Computed values

With HSE06, we obtain for LaGe [#63] a DOS within ~0.2 eV of EF of 0.540 states/eV per atom.

Calculations on the (10-10) surface of AgIn [P6/mmm] (18.1 Å film) with HSE06 yield a DOS within ~0.2 eV of EF of 0.351 states/eV per atom.

With PBEsol, we obtain for a (100)-oriented surface of LaRh2Si2 [#139] (film 6.1 angstroms in thickness) a DOS within ~0.2 eV of EF of 0.746 states/eV per atom.

With LDA, we obtain for LaZrTe3 [#12] a DOS within ~0.2 eV of EF of 0.662 states/eV per atom.

Calculations on Ti2Cr2C3N [#166] with PBEsol yield a DOS within ~0.2 eV of EF of 0.446 states/eV per atom, a G_Hill of 189.6 GPa, a VRH Young's modulus of 474.0 GPa, a second-order elastic constant C11 of 573.4 GPa, a second-order elastic constant C12 of 187.6 GPa and a second-order elastic constant C13 of 190.8 GPa.

With r²SCAN, we obtain for a (110)-oriented surface of Ir2CoGe4 [#12] (film 9.8 angstroms in thickness) a DOS within ~0.2 eV of EF of 0.575 states/eV per atom.

Calculations on a (11-20)-oriented surface of LaRhGa [#194] (film 8.7 angstroms in thickness) with PBEsol yield a DOS within ~0.2 eV of EF of 0.732 states/eV per atom.

With HSE06, we obtain for a (10-10)-oriented surface of Fe3Al2Ge [#194] (film 12.6 angstroms in thickness) a DOS within ~0.2 eV of EF of 0.317 states/eV per atom, a spin polarization ratio near the Fermi energy of -17.79 % and a maximum local spin moment of 2.849 Bohr magnetons.